Calculated properties

Q: What does DFT (PBEsol) give for the tetragonal S₄TeZn₅ (1 0 0) surface [I-4m2] (7.8 Å thick)?
A: The electron affinity is 3.6 eV.

Task: estimate the DFT (r2SCAN) result for a film, in (010) orientation, of InN₃ScY (around 7 Å in thickness, indices relative to the ordered structure's axes, outermost Y exchanged for Ga).
Answer: electron affinity 4.0 eV

Q: What does PBE0@PBE give for the orthorhombic O₄SiSn (0 1 0) surface [Cmmm] (6.4 Å thick)?
A: The electron affinity is 4.9 eV.

Task: estimate the hybrid DFT (HSE06) result for the cubic C (1 1 1) surface [Fd-3m] (4.1 Å thick hydrogen-passivated film).
Answer: electron affinity 0.9 eV

Task: estimate the DFT-LDA result for a two-dimensional structure of monoclinic Br₄CaCd [P2/m] (2 monolayers).
Answer: electron affinity 4.5 eV

Q: What does DFT (PBE) give for the orthorhombic BaO₂S₂SrZn₂ (0 1 0) surface [Amm2] (9.6 Å thick)?
A: The electron affinity is 2.0 eV.

Q: What does DFT (PBEsol) give for a two-dimensional structure of In₂SeTe (remark: doubtful)?
A: The electron affinity is 4.2 eV.

Task: estimate the PBE+rVV10L result for the (110) surface of TiSnS4 [Imma] (7.6 Å film).
Answer: electron affinity 5.6 eV

Task: estimate the hybrid DFT (HSE06) result for the α-AlLiO₂ (11-20) surface [R-3m] (12.7 Å thick).
Answer: electron affinity 1.9 eV

Task: estimate the DFT-LDA result for the (11-20) surface of Hg2SeTe [P3m1] (4.4 Å film).
Answer: electron affinity 3.9 eV

Q: What does DFT-LDA give for the trigonal CdSe₂Zn (11-20) surface [P3m1] (4.1 Å thick)?
A: The electron affinity is 3.6 eV.

Task: estimate the DFT (PBE) result for the (11-20) surface of InGaMgO4 [R3m] (6.7 Å film).
Answer: electron affinity 4.1 eV